DFT results

Crystal; Theory; Remark; BDE at 0 K [eV]
reaction WCl3(OH)(g) → WCl3(g) + OH(g); r²SCAN-D4//ωB97X-D3(BJ); not checked against measurements; 4.23
gas-phase dissociation MoCpH(CO) → MoCp(CO) + H; PBE0-D3(BJ)//ωB97X-D3(BJ); "not checked against measurements; a ground state's spin is unsure"; 2.59
gas-phase IrFCl2 fragmenting into IrFCl and atomic chlorine; ωB97M-V//ωB97X-D3(BJ); not checked against measurements; 2.42
gas-phase dissociation GaEt2Cl → GaEt2 + Cl; CCSD(T)//ωB97X-D3(BJ); not checked against measurements; 4.74
gas-phase dissociation Zr(MeCp)2Me(OMe) → Zr(MeCp)Me(OMe) + MeCp; ωB97M-V//ωB97X-D3(BJ); not checked against measurements; 3.95
gas-phase IO2 fragmenting into IO and atomic oxygen; PBE0-D3(BJ)//ωB97X-D3(BJ); not checked against measurements; 2.33
Sb(NH2) → Sb + NH2 (gas phase); B2GP-PLYP-D3(BJ)//ωB97X-D3(BJ); "not checked against measurements; a ground state's spin is unsure"; 2.32
the gas-phase dissociation GaCpCl2 → GaCl2 + Cp; B2GP-PLYP-D3(BJ)//ωB97X-D3(BJ); not checked against measurements; 2.75
the gas-phase dissociation GaHBr → GaBr + H; r²SCAN-D4//ωB97X-D3(BJ); not checked against measurements; 1.15
gas-phase dissociation SiH2(iBu) → SiH2 + iBu; PBE0-D3(BJ)//ωB97X-D3(BJ); not checked against measurements; 2.78
reaction Fe(CO)4(PH3)(g) → Fe(CO)4(g) + PH3(g); ωB97M-V//ωB97X-D3(BJ); "not checked against measurements; the double hybrid and the other functionals disagree; a ground state's spin is unsure"; 1.13
the gas-phase dissociation MnOCl2 → MnCl2 + O; B2GP-PLYP-D3(BJ)//ωB97X-D3(BJ); "not checked against measurements; spin-contaminated"; 1.59